Simulation summary

diamond-cubic germanium (Fd3̄m, cubic), V_Ge-Fᵢ, at the measured lattice, charge -1, spin 1, about Cs symmetry, nucleus: Ge with 4 Ge at 2.45 to 2.48 Å, 6.68 Å from the atom with the most spin, mean of 2 alike | PBEsol on HSE06 geometries (remark: the ground state is unsure; probably depends on the cell's size; not a gapped ground state in this method) | spin density integrated over the atom's Voronoi cell 0.020 electrons
zinc-blende GaAs (F-43m), Ga on As's site next to N on As's site, charge 0, spin 1, about Cs symmetry, nucleus: Ga with 4 Ga at 2.44 to 2.59 Å, part of the defect and with the most spin | PBEsol on HSE06 geometries (remark: the ground state is unsure) | spin density integrated over the atom's Voronoi cell 0.424 electrons
ZB indium phosphide, In_P center, charge 0, spin 1, about C3v symmetry, nucleus: In with 4 P at 2.54 to 2.56 Å, 6.56 Å from the atom with the most spin, mean of 3 alike | hybrid DFT (HSE06) | spin density integrated over the atom's Voronoi cell 0.007 electrons | PAW-sphere s spin population of the atom 0.001 electrons | p-projected spin magnetization within the atom's PAW sphere 0.006 electrons | d-projected spin magnetization within the atom's PAW sphere 0.002 electrons
zircon-type hafnium silicate, P_Si-Ti_Hf, charge -3, spin 1, about C1 symmetry, nucleus: Si with 4 O at 1.60 to 1.63 Å, 3.49 Å from the atom with the most spin | hybrid DFT (HSE06) | spin density integrated over the atom's Voronoi cell 0.005 electrons | PAW-sphere s spin population of the atom 0.001 electrons | p-projected spin magnetization within the atom's PAW sphere 0.002 electrons | d-projected spin magnetization within the atom's PAW sphere 0.001 electrons
m-hafnium oxide, Y_Hf-Hᵢ, charge -1, spin 1/2, about C1 symmetry, nucleus: Hf with 7 O at 2.05 to 2.23 Å, 3.34 Å from the atom with the most spin | hybrid DFT (HSE06) (remark: this charge is never the stable one) | spin density integrated over the atom's Voronoi cell 0.032 electrons | PAW-sphere s spin population of the atom 0.001 electrons | d-projected spin magnetization within the atom's PAW sphere 0.030 electrons
hexagonal lanthanum oxide, Ni_La center, charge 0, spin 3/2, about C3v symmetry, nucleus: Ni with 4 O at 1.86 to 1.94 Å, part of the defect and with the most spin | PBEsol on HSE06 geometries | spin density integrated over the atom's Voronoi cell 1.828 electrons
cassiterite (tin dioxide), Zn_Sn center, charge +1, spin 3/2, about Cs symmetry, nucleus: Sn with 6 O at 2.00 to 2.16 Å, 2.16 Å from the atom with the most spin, mean of 2 alike | hybrid DFT (HSE06) (remark: a lower, rearranged state exists) | spin density integrated over the atom's Voronoi cell -0.006 electrons | PAW-sphere s spin population of the atom -0.004 electrons | p-projected spin magnetization within the atom's PAW sphere -0.007 electrons | d-projected spin magnetization within the atom's PAW sphere -0.002 electrons | f-electron spin density integrated over the atomic PAW sphere 0.001 electrons
β-Si3N4 (P63/m), vanadium (V, which isn't a vacancy) on Si's site, charge -2, spin 3/2, about Cs symmetry, nucleus: V with 4 N at 1.98 to 2.00 Å, part of the defect and with the most spin | r2SCAN on HSE06 geometries | spin density integrated over the atom's Voronoi cell 2.429 electrons